When Na2Cr2TiTe6 (C2/m) is calculated with r²SCAN+rVV10, the sizes of spin moments (with spin-orbit coupling, Cr) is 3.15 μB, the sizes of spin moments (with spin-orbit coupling, Ti) is 0.27 μB and the net spin moment (with spin-orbit coupling) is 6.12 μB per formula unit.